{"compound": "BaIrAs2", "space_group": "Cmcm, #63", "system": "(001) surface plane, film thickness 6.8 Å", "method": "r2SCAN", "density of states within about 0.2 eV of the Fermi energy [states/eV per atom]": 0.791}
{"compound": "Ca2CuFeO3Se", "space_group": "P4/nmm", "system": "(100) surface, 9.5 Å film", "method": "r2SCAN", "density of states within about 0.2 eV of the Fermi energy [states/eV per atom]": 0.145, "DOS spin polarization near EF [%]": -31.49, "maximum local spin moment [μB]": 3.769}
{"compound": "Co7Pt3", "space_group": "C2/m, #12", "system": "(100) surface plane, film thickness 12.8 Å", "method": "r2SCAN", "density of states within about 0.2 eV of the Fermi energy [states/eV per atom]": 0.823, "DOS spin polarization near EF [%]": -69.44, "maximum local spin moment [μB]": 2.172}
{"compound": "PdNiCu4", "system": "(110) film, about 9 Å thick, with Au for the outermost Cu", "method": "r2SCAN", "density of states within about 0.2 eV of the Fermi energy [states/eV per atom]": 0.472}
{"compound": "Ba3Mg2Zn", "space_group": "P4/mmm, #123", "method": "r2SCAN+SOC", "density of states within about 0.2 eV of the Fermi energy [states/eV per atom]": 0.826}
{"compound": "Nb5WMn4", "space_group": "P4/mmm, #123", "system": "(110) surface plane, film thickness 4.3 Å", "method": "r2SCAN", "density of states within about 0.2 eV of the Fermi energy [states/eV per atom]": 1.152}
{"compound": "WIr2In", "space_group": "P4/mmm", "method": "OFR2", "density of states within about 0.2 eV of the Fermi energy [states/eV per atom]": 0.445, "mean carrier speed at the Fermi energy [10⁵ m/s]": 6.886}
{"compound": "RuCuZn2", "space_group": "R-3m", "system": "(11-20) surface, 13.4 Å film", "method": "r2SCAN+D3(BJ)", "density of states within about 0.2 eV of the Fermi energy [states/eV per atom]": 0.541}
{"compound": "BaMnP", "space_group": "P4/nmm, #129", "system": "(100) surface plane, film thickness 7.5 Å", "method": "PBEsol", "density of states within about 0.2 eV of the Fermi energy [states/eV per atom]": 0.854, "DOS spin polarization near EF [%]": -18.62, "maximum local spin moment [μB]": 2.227}
{"compound": "Ti4Nb4Zn", "space_group": "I4/mmm, #139", "system": "(100) surface plane, film thickness 18.7 Å", "method": "PBEsol", "density of states within about 0.2 eV of the Fermi energy [states/eV per atom]": 1.247}
{"compound": "SrAg2Zn2", "space_group": "P4/nmm, #129", "system": "(100) surface plane, film thickness 6.7 Å", "method": "BEEF-vdW", "density of states within about 0.2 eV of the Fermi energy [states/eV per atom]": 0.449}
{"compound": "Ta2NbWC2", "space_group": "P3m1, #156", "system": "(11-20) surface plane, film thickness 9.3 Å", "method": "r2SCAN+SOC", "density of states within about 0.2 eV of the Fermi energy [states/eV per atom]": 0.589}
{"compound": "Sr3Au2Sn", "space_group": "P4/mmm, #123", "method": "PBEsol", "density of states within about 0.2 eV of the Fermi energy [states/eV per atom]": 0.529, "modulus of rigidity (Hill average) [GPa]": 22.39, "E_Hill [GPa]": 57.14, "elastic stiffness c11 [GPa]": 71.20, "elastic stiffness c12 [GPa]": 24.57, "elastic stiffness c13 [GPa]": 31.93}
{"compound": "Ni2CuSb", "system": "(110)-cut slab, approx. thickness 10 Å, Au instead of the outermost Cu", "method": "LDA", "density of states within about 0.2 eV of the Fermi energy [states/eV per atom]": 0.622}
{"compound": "BaPt2Al2", "space_group": "P4/nmm, #129", "system": "(100) surface plane, film thickness 6.6 Å", "method": "HSE03+SOC", "remark": "doubtful", "density of states within about 0.2 eV of the Fermi energy [states/eV per atom]": 0.343}
{"compound": "LaAg5Zn7", "space_group": "C2, #5", "system": "(100) surface plane, film thickness 13.7 Å", "method": "LDA", "density of states within about 0.2 eV of the Fermi energy [states/eV per atom]": 0.482}